crystal; space group; case; theory; maximum dynamically screened moment of a d shell in the paramagnetic state [μB]; max. instantaneous d moment [μB]; quasiparticle mass enhancement factor m*/mb
tetragonal LuFe2Si2; #139; (100) face, film thickness 5.8 Å; PBEsol+DMFT; 1.108; 1.954; 2.102